Calculations on Bi2SbTe3 (P3m1) with PET-OMat-S (machine-learned potential) (remark: doubtful: it includes the strain energy of another functional's geometry) yield a formation energy of -0.13 eV/atom.